Simulation summary

A Mn-for-Ca substitution in Bi2CaO4 (space group C2/m) was studied in r2SCAN with HSE06 band edges (remark: further charges may be stable), where its number of unpaired electrons (q = +2) equals 3, its number of unpaired electrons (q = +1) equals 4 and its number of unpaired electrons (q = 0) equals 5.
Within r2SCAN with HSE06 band edges, a P interstitial defect in ferroelectric orthorhombic hafnium dioxide (growth conditions giving the lowest defect formation energy) is found to have a defect formation enthalpy with the Fermi energy at midgap of 4.88 eV.
Within hybrid DFT (HSE06), a MgSb4Se7(0001) slab (space group P-3m1) (outermost layer Se, subsurface Sb and Se, from the bulk band edges) is found to have an ionization potential (IP) of 5.19 eV.
Within DFT (r2SCAN), Mo interstitial migration in rutile germanium oxide (space group P42/mnm) (q = +2, unpaired electrons: 2) is found to have a migration energy (Em) parallel to [0 0 1] of 1.86 eV and an upper-bound migration barrier for 3D percolation of 2.32 eV.
Within hybrid DFT (HSE06), the (211) surface of La3Bi5O12 (space group I-43m) (ending in La2Bi2O over O, from the bulk band edges) is found to have an electron affinity χ of 1.67 eV.
Within hybrid DFT (HSE06), a Sc2Ba2O5(10-1) slab (space group C2/c) (outermost layer ScO, subsurface O, from the bulk band edges) is found to have an ionization potential (IP) of 6.15 eV.
Within DFT (r2SCAN), a Sn5GaMn6Zr(10-11) slab (space group P-6m2) (outermost layer 2 Sn, subsurface 2 Mn) is found to have a workfunction of 4.31 eV.
Within r2SCAN with HSE06 band edges, F vacancy in CaSnF6 (space group Fm-3m) is found to have a luminescence band width at 300 K for capture of a hole by the defect with charge 0 of 0.91 eV.
A neutral C-site vacancy in PtNiSc2C (space group P4/mmm) (C-rich chemical potentials) was studied in DFT (r2SCAN), where its unrelaxed defect formation energy equals 0.81 eV and its change in total magnetic moment equals 0.0 μB.
Interstitial As in orpiment (As2S3) (space group P21/c) was studied in DD-RSH-CAM (remark: further charges may be stable; From another starting structure this defect rearranged the whole cell, so a lower form exists, its energies are upper limits, and its levels may be wrong), where its ε(3+/2+) − Ev equals 0.68 eV, its Ec − ε(3+/2+) equals 2.35 eV, its ε(2+/+) − Ev equals 0.79 eV, its Ec − ε(2+/+) equals 2.24 eV, its ε(+/0) − Ev equals 2.84 eV and its Ec − ε(+/0) equals 0.19 eV.
Within DFT (r2SCAN), a GaCo4Fe3(101) slab (space group P4/mmm) (outermost layer a half layer of Co, subsurface FeGa, 2 Co and 2 Fe and, on the other side, outermost layer a half layer of Co, subsurface 2 Fe, 2 Co and FeGa) is found to have a surface energy averaged over both terminations of 2.78 J/m² and an isotropic part of the mean tensile surface stress of 1.9 N/m.
A Ba-site vacancy in V2MgAg2BaO8 (space group P-3) was studied in r2SCAN with HSE06 band edges (remark: further charges may be stable), where its ε(−/2−) − Ev equals 1.14 eV and its Ec − ε(−/2−) equals 3.29 eV.